LiCO3 in R-3c / PBEsol / volume: 9.7 Å3/atom
In3Ga2Tl2P7 in R3m / MS1 (remark: doubtful: it includes the strain energy of another functional's geometry) / ΔEf: -0.12 eV per atom
MoO2I2 in C2/c, at 4 GPa / r2SCAN+rVV10 (remark: doubtful: two programs disagree under rVV10) / shortest center-to-vertex distance in the O coordination polyhedron: 1.734 Å
defect chalcopyrite CdAl2Se4 in I-4 / r2SCAN (remark: without LO-TO splitting) / maximum zone-center phonon frequency (no LO-TO splitting): 373 cm⁻¹